First-principles data

When the reaction pyrrole → NC4H4* + H* (by N-H scission, opening one of the surface's Si-O bonds) on model SiOCH: methylated a-SiO2, 2.8 Si-CH3 nm⁻², 1.4 OH nm⁻² (1.45 nm² cell, gas at 10 Pa) is calculated with transition-state theory on HSE06-D3(BJ)//r²SCAN+rVV10 (remark: r2SCAN+rVV10 missed its lab check on sticking probabilities; one patch of a glass that a learned potential made; the product can fall back, so it assumes a further step that takes 1 s; the slab may have a lower form; with estimated vibrations), the log10 of the net rate per site in s⁻¹ at 150 °C, for this reaction in the absence of competing ones is -26.1, the log10 of the net rate per site in s⁻¹ at 250 °C, for this reaction in the absence of competing ones is -23.6, the log10 of the net rate per site in s⁻¹ at 350 °C, for this reaction in the absence of competing ones is -22.0 and the log10 of the net rate per site in s⁻¹ at 450 °C, for this reaction in the absence of competing ones is -20.8.